{"compound": "MoB₄", "space_group": "Immm", "system": "(110) slab, 10.1 Å film", "method": "r2SCAN", "WF [eV]": 5.10}
{"compound": "SnCuO₂", "space_group": "P4mm", "system": "two-dimensional structure, 2 layers", "method": "LDA", "remark": "doubtful", "WF [eV]": 5.20}
{"compound": "L12 Zr₃Al", "system": "(111) slab, 10.1 Å film", "method": "LDA", "WF [eV]": 4.33}
{"compound": "Co₂NiSi₆", "space_group": "Immm", "system": "(100) slab, 3.8 Å film", "method": "PBE", "WF [eV]": 4.71}
{"compound": "rock-salt SnSe", "system": "(110) slab, 10.6 Å film", "method": "HSE06", "WF [eV]": 4.16, "observed": "SnSe (Pnma): work function 3.9 eV"}
{"compound": "NiSi₂", "space_group": "Fm-3m", "system": "(111) slab, 15.7 Å film", "method": "LDA", "WF [eV]": 4.79, "observed": "NiSi2 (Fm-3m): work function 5.03 eV"}
{"compound": "NiTi2", "space_group": "Fm-3m", "system": "(111) surface, 16.7 Å film", "method": "PBE", "WF [eV]": 2.26}
{"compound": "Ag₂NiSn", "space_group": "P4/nmm", "system": "(100) slab, 6.3 Å film", "method": "LDA", "WF [eV]": 4.81}
{"compound": "SnCdTe₂", "space_group": "R-3m", "system": "(11-20) slab, 8.6 Å film", "method": "PBE+D3(BJ)", "WF [eV]": 4.29}
{"compound": "HfZrSi₂", "space_group": "Pmc2₁", "system": "(010) slab, 5.2 Å film", "method": "PBE", "WF [eV]": 4.10}
{"compound": "TiS", "space_group": "P6₃/mmc", "system": "(10-10) slab, 8.3 Å film", "method": "PBE", "WF [eV]": 3.91}
{"compound": "SnGe", "space_group": "P6₃/mmc", "system": "(10-10) slab, 10.1 Å film", "method": "LDA", "WF [eV]": 4.25}
{"compound": "HfTiN₂", "space_group": "P4/mmm", "system": "(110) slab, 6.5 Å film", "method": "PBE", "WF [eV]": 2.30}
{"compound": "TiSnSe4", "space_group": "P2/m", "system": "sheet, 1 layer", "method": "LDA", "WF [eV]": 5.93}
{"compound": "anti-CdI2-type Ta₂C", "system": "(11-20) slab, 7.7 Å film", "method": "PBEsol", "WF [eV]": 3.67}
{"compound": "Na₂CuInP₂", "space_group": "P-4m2", "system": "(001) slab, 14.2 Å film", "method": "LDA", "WF [eV]": 2.52}